Calculated properties

Crystal	Symmetry	Method	Mean linear thermal expansion at 300 K by r2SCAN [10⁻⁶/K]	Mean linear thermal expansion from 300 to 1000 K by r2SCAN [10⁻⁶/K]	Mean Grüneisen parameter at 300 K by r2SCAN	Thermal pressure coefficient at 300 K by r2SCAN [MPa/K]
Nb<sub>3</sub>Al<sub>2</sub>N	P4<sub>1</sub>32	r2SCAN, quasi-harmonic to first order	6.69	7.6	1.67	4.08